Formula & Space group & System & Method & Remark & Result \\
\hline
clean α-Al$_{2}$O$_{3}$(0001) & - & Ta atom (in C8H24N4Ta; bonded to 4 N, and to O of the surface) of reacted Ta(NMe2)5 (split into C8H24N4Ta (on Al and O) and C2H6N (on Al)), coverage 0.73 per nm² & r²SCAN ΔSCF on r²SCAN+rVV10 geometries & its lab check passed, but had no case like this; its calibration, in a metal, may not carry over; other products may be lower; less sure, as electrons probably drifted into a level that the hole pulls down; less sure for a transition metal in a compound & Ta 4f7/2 BE (vs. E$_{vac}$ of the adsorbate-free surface, one-point calibration to experiment) 30.90 eV \\
nitrogen incorporated in place of oxygen in an amorphous In-Zn-O network (In-to-Zn ratio of 1 to 2) & - & at an O site originally bonded to In at 2.11 Å, In at 2.13 Å, In at 2.26 Å, In at 2.32 Å & HSE & a learned potential made the glass; not checked against measurements, and a related check on crystals missed; the RPA puts such levels lower in energy; one site in one model; includes a lasting rearrangement of the glass & (1+/1-) CTL below the CBM 0.60 eV \\
Li(OAc) → Li + OAc (gas phase) & - & - & PBE0-D3(BJ)//ωB97X-D3(BJ) & not checked against measurements & bond dissociation energy at 0 K 4.89 eV \\
H interstitial in amorphous Ga-Zn-O (Ga:Zn = 5:1) & - & charge -1, as a hydroxyl whose O is bonded to Ga at 1.87 Å, Ga at 2.03 Å, with the next O 2.23 Å from H & r²SCAN & a learned potential made the glass; this method's wavenumbers just missed their lab check & harmonic vibrational frequency of the O-H stretch 3644 cm^-1; R_O-H 0.970 Å; net Bader charge of H 0.60 e \\
an adlayer of CH3O on Si-terminated tetragonal WSi2(112) & - & 1.24 nm² cell & optB88-vdW//rev-vdW-DF2 & not checked against measurements; the surface itself rearranges; at best metastable in rev-vdW-DF2; may be far too high, as forms that rebuild the surface were set aside & adlayer energy of formation normalized per adsorbate, 12.9 adsorbates per nm², reference gases CH$_{4}$, H$_{2}$O and H$_{2}$ 0.71 eV \\
Rh & - & Rh-vacancy-assisted migration of Rh-site In, path: the lowest for long-range travel & r²SCAN & the same calculation in PBEsol missed its lab check & pressure derivative of the migration barrier, dE_m/dP 2.9 Å³; strain derivative of the migration barrier for biaxial strain in the (111) plane (tensile positive), minimum over orientations -97 meV/%; dE_m/dε for in-plane biaxial strain, (111) plane (ε > 0 in tension, max. over orientations) -54 meV/%; minimum strain derivative of the migration barrier over orientations, uniaxial stress along [100] (tensile strain positive) -136 meV/%; largest (most positive) strain coefficient of the migration energy among orientations, under uniaxial tension along [100] 54 meV/% \\
aniline adsorbed on AlN(0001), with NH2 on three in four of the top Al atoms and NH3 on the rest & - & coverage 1.00 per nm², intact & RPBE-D3//r²SCAN+rVV10 & not checked against measurements; the slab has an unscreened polarization field & energy of adsorption, negative when adsorption is favorable -0.66 eV \\
elementary step CH$_{3}$CHCH$_{2}$* + * → CH$_{3}$CHCH* + H* on RuAl(100) with Al termination & - & - & rev-vdW-DF2 & not checked against measurements & reaction energy at infinite separation of the adsorbed species 0.48 eV \\
amorphous oxide of In and Ga in the atomic ratio 2:1 & - & Ga atom (bonded to 4 O at 1.83 to 1.85 Å), defect-free, quenched sample 1 & r²SCAN with semicore states & such values missed their lab check; a learned potential made the glass & ⁷¹Ga quadrupole coupling C_Q (eQV_zz/h) -10.3 MHz \\
amorphous-phase InGaZnO$_{4}$ & - & O atom (of a hydroxyl; neighbours Ga at 1.96 Å (which has 4 O), Zn at 2.03 Å (4 O), Zn at 2.32 Å (4 O); H at 0.974 Å; 0.97 Å from the defect) at an O vacancy holding two H (charge +2; as one H on metal and a hydroxyl; the missing O was bonded to 1 Ga and 3 Zn; nearest metals Zn at 1.8 Å, Zn at 1.9 Å, Zn at 2.7 Å, Ga at 3.1 Å and In at 3.4 Å) & r²SCAN ΔSCF & a learned potential made the glass; without the cell's charged background, about 0.2 eV higher per unit of positive charge & O 1s binding energy relative to the average for oxygen in the defect-free film 2.00 eV \\
GaAs & - & $\mathrm{F_{As}}$ defect, charge +1, spin 1/2, about Cs symmetry, nucleus: As with 4 Ga at 2.45 to 2.48 Å, 2.48 Å from the atom with the most spin & r²SCAN on HSE06 geometries & this charge is never the stable one & arsenic-75 quadrupolar coupling constant C$_{Q}$ 19.0 MHz; spin density integrated over the atom's Voronoi cell 0.039 electrons \\
β-Si3N4 & P63/m & Ge on Si's site next to a vacancy of N, charge -2, spin 1/2, on the N site with 3 Si at a mean 1.74 Å, about Cs symmetry, nucleus: Ge with 3 N at 2.01 to 2.15 Å and 2 Si at 2.43 Å, part of the defect and with the most spin & PBEsol on HSE06 geometries & the isotropic part lacks core polarization & isotropic component of the germanium-73 hyperfine tensor -502 MHz; uniaxial part (A∥ − A$_{iso}$)/2 of the Ge-73 hyperfine tensor -8.25 MHz \\
(101)-oriented alpha-cristobalite SiO$_{2}$ with 4.9 Q3 Si-OH surface sites per nm² & - & band of the rock of CH3 bonded to C (mixed with the antisymmetric N-C stretch of CH3 bonded to N; the highest in wavenumber of 4 such; one mode per cell) at the reacting site after the step O-H* + Mo(NtBu)2(NMe2)2 → O-Mo(NtBu)2(NMe2)* + HNMe2, 1.6 nm² cell & rev-vdW-DF2 & not checked against measurements; the product may have lower forms & surface-normal component of the infrared intensity per cell 0.3 km/mol \\
Cu2O(100) with 5.6 bridging OH per nm² (a model of copper's native oxide) & - & reaction C2H3O2* + H2 → AcOH + H* at a full inhibitor layer of acetic acid (bound by AcOH + OH* → C2H3O2* + H2O; 5.6 per nm²), 1.43 nm² cell & optB88-vdW//r²SCAN+rVV10 & r2SCAN+rVV10 missed its lab check on layers' densities and losses; a lower path may exist; the reference surface relaxed to a lower form & barrier height measured from the adsorbed state 0.92 eV; transition-state energy referenced to the reactants at infinite separation 0.86 eV \\
wurtzite GaN with La on 33.3% of the cation sites & - & (0001) film at +2% biaxial strain, one quasi-random Ga32La16N48 cell, single domain & r²SCAN & not checked against measurements & 31 component of the piezoelectric stress tensor e -0.80 C/m2; 15 component of the piezoelectric stress tensor e -0.52 C/m2; effective e$_{31}$ of a clamped film -1.30 C/m2 \\
4H-SiC & P63mc & Pt migration by the interstitial mechanism, path: the lowest for long-range travel within one plane, charge +2 & GGA-PBEsol & a rival form or path lies close; not checked against measurements & pressure derivative of the migration barrier, dE_m/dP -0.1 Å³; biaxial strain sensitivity of the activation energy for migration, (001) plane, tension positive 76 meV/%; minimum strain derivative of the migration barrier over orientations, uniaxial stress along [100] (tensile strain positive) -17 meV/%; largest (most positive) strain coefficient of the migration energy among orientations, under uniaxial tension along [100] 124 meV/% \\
a free-standing (001) film of 6 cation layers cut from polar orthorhombic (Pca21) HfO2 & - & polar axis c, with 2 H2O taken up on each face per 26 Å² cell, faces named by its polarization as cut & r²SCAN on r²SCAN+rVV10 geometries & not checked against measurements; the film left that phase as it relaxed, and what it became depends on the search & surface excess energy per unit area relative to the parent crystal and gaseous H$_{2}$O at 0 K, averaged over both sides -0.153 J/m²; formation energy relative to monoclinic P21/c bulk and gas-phase H$_{2}$O at 0 K 20.1 meV per cation \\
gas-phase reaction PbH2 → PbH + H & - & - & ωB97M(2)//PBE0-D3(BJ) & spin-orbit coupling is treated only roughly & bond dissociation enthalpy (BDE) at 298 K 208.1 kJ/mol \\
the gas-phase dissociative electron attachment e⁻ + CH3CHFCH3 → CH3CHF⁻ + CH3 & - & parent molecule: 2-fluoropropane & ωB97M-V//ωB97X-D3(BJ) & not checked against measurements & thermochemical onset at 0 K 3.81 eV \\
180° ferroelectric domain wall lying in the (10$\bar{1}$0) plane of wurtzite CdSe & - & the zigzag inversion boundary IDB* & r²SCAN+rVV10 & not checked against measurements & domain wall formation energy per unit area 106.6 mJ/m²; energy barrier for domain-wall motion by one step, per unit area 176.0 mJ/m²; polarization difference across the domain wall 98.0 μC/cm2 \\
polar orthorhombic HfO$_{2}$ (space group 29) with cation-site Y at 6.25% and compensating O vacancies on 1.56% of the O sublattice & - & (001) film at +3% biaxial strain, one quasi-random Hf30Y2O63 cell & r²SCAN+rVV10 & - & cell volume normalized per cation site 34.96 Å³; mean polar displacement of the anions from their fluorite sites 0.232 Å; (σ$_{xx}$ + σ$_{yy}$)/2 with z along the plane normal, tensile positive 11.3 GPa \\
gaseous IrF5 & - & name: iridium pentafluoride & ωB97M-V//ωB97X-D3(BJ) & - & ground-state 2S + 1 value 3 \\
TiN(111), with a full layer of O in the places of the next N, and H on one O in three & - & O atom (bonded to Mo, and to Ti of the surface; accepting an H bond from O) of intact adsorbed MoOCl4, coverage 1.08 per nm² & r²SCAN on r²SCAN+rVV10 geometries & an idealized termination; a bond of the surface opens & ground-state Bader charge of O -1.03 e; Bader charge of O with the core hole (hole charge included) -0.71 e; core-hole-induced increase in the adsorbate's Bader electron count (overestimates CT) 0.81 \\
gas-phase dissociative ionization e⁻ + ZnEt(SMe) → Zn(SMe)⁺ + C2H5 + 2 e⁻ & - & - & CCSD(T)//ωB97X-D3(BJ) & not checked against measurements & thermochemical onset at 0 K 10.73 eV \\
rutile TiO2 & - & (101) film strained 25% of the way to the lattice of SnO2, space group P1, the ideal rutile cell's axes, single domain at 0 K and fixed strain & r²SCAN+rVV10 with PBEsol's Born charges and ε∞ & this method missed its lab check; its symmetry isn't settled; r2SCAN+rVV10 missed a lab check of how strain shifts anatase's soft mode; undoped rutile TiO2 comes out much too soft & electric-field-induced polarisation at 1 MV/cm along the softer of the two film-normal directions 27.78 μC/cm2; stored energy density at an out-of-plane field of 1 MV/cm in the softer direction 11.80 J/cm³ \\
Cu & Fm-3m & free-standing 3.1 nm thick (111) film, 15 atomic layers, with 9 H atoms/nm² adsorbed in an ordered layer on the top face & r²SCAN & - & z(H) − z(highest film atom) 0.85 Å; shortest H–Cu adsorbate–substrate distance 1.70 Å \\
the reaction N2H4* → NH2NH* + H* on Ru(0001) precovered with 5.9 NH per nm² & - & 1.02 nm² cell & RPBE//rev-vdW-DF2 & any barrier to entering the layer is left out & E$_{a}$,app (from the gas-phase reactant) 0.46 eV \\
V_O + 2H near the interface of a-Al$_{2}$O$_{3}$ on bixbyite In$_{2}$O$_{3}$(001) & - & 0.1 Å into the amorphous Al2O3 from interface 1 & r²SCAN & one site in one model; a nearby site is lower; a lower state of another sort isn't counted; a lower structure may be missing; the passivant doesn't stay bonded at the defect; the defect moves or rebonds away from this site; includes a wider rearrangement of the stack; an unsure charge correction; not checked against measurements & binding energy (positive if bound) relative to 2 separate atoms of interstitial H 4.9 Å into the amorphous Al2O3 (Fermi level at the VBM of bixbyite In2O3) 1.02 eV; binding energy (positive if bound) relative to 2 separate atoms of interstitial H 4.9 Å into the amorphous Al2O3 (Fermi level at the CBM of bixbyite In2O3) 1.02 eV \\
gas-phase dissociative electron attachment e⁻ + SiEt3 → SiEt2 + C2H5⁻ & - & - & ωB97M-V//ωB97X-D3(BJ) & not checked against measurements & thermochemical onset at 0 K 2.64 eV \\
Al2O3 on Si(001) & - & Al atom (bonded to 4 O at 1.71 to 1.93 Å; 2.0 Å into the amorphous Al2O3 from the interface) in a stack & r²SCAN ΔSCF on HSE06 geometries & atoms' shifts narrowly missed their lab check; one small model of the interface; the frozen core made Al's shifts 12% off in test molecules & Al 2p CLS vs. mean BE inside a-Al$_{2}$O$_{3}$ -0.47 eV \\
cubic SrTiO3 & Pm-3m & Zr on Ti's site & r²SCAN & - & QTAIM charge of the Zr atom with the defect in the 0 charge state 2.62 e \\
free-standing ZrO$_{2}$ slab (parent phase: antipolar orthorhombic Pbca, orientation: (100), cation layers: 6) & - & indexed on a 10.1 × 5.3 × 5.1 Å cell, in-plane lattice relaxed, with areas as cut, bare & one-shot HSE06 on r²SCAN+rVV10 orbitals and geometries & not checked against measurements; the k-mesh can miss a band edge & E$_{vac}$ − E$_{VBM}$ averaged over both surfaces 8.19 eV; average electron affinity (EA) of the top and bottom surfaces 2.95 eV; calculated energy band gap (counting any surface states) 5.2 eV \\